DFT results

PBE0@PBE predicts that Mg3CdZn4O8 (space group Pm) has a calculated E_gap of 3.60 eV.
HSE06 hybrid DFT predicts that ZrHfBiLiO6 (space group F-43m, no. 216) (at a pressure of 9 GPa) has a calculated lowest direct bandgap of 2.293 eV.
rev-vdW-DF2 predicts that VZnBaO4 (space group I4mm, no. 107) (at a pressure of 2.5 GPa) has a DOS within ~0.2 eV of E_F of 0.381 states/eV per atom.
DFT (PBEsol) gives WTaTiN3 (space group Pm, no. 6) (at a pressure of 3 GPa) a volume of 9.9 Å3/atom.
AM05 predicts that ZnSiN2 (space group P3m1) has a c13 of 81.95 GPa, a c33 of 378.4 GPa and a c44 of 73.87 GPa.
GFN1-xTB (tight binding) predicts that AlGa6InN8 (space group Pm, no. 6) (biaxial ε_∥ = -0.5%, (010) plane) has an energy relative to the unstrained structure of 0.393 meV per atom and a direction-averaged in-plane stress σ_ip (positive for tension) of -0.944 GPa.
AM05 predicts that ZrHfCa2O6 (space group Fm-3m, no. 225) has a calculated lowest direct bandgap of 3.449 eV.
DFT (PBEsol) gives Co6TiGe6 (space group P6/mmm, no. 191) (biaxial ε_∥ = -1.2%, (11-20) plane) a lattice strain perpendicular to the (11-20) planes of 0.847 %.